Crystal & Space group & Theory & Density of states N(E) averaged over approximately E$_F$ ± 0.2 eV [states/eV per atom] \\
\hline
WZrGeSi$_3$ & Amm2 & DFT-PBE & 0.353 \\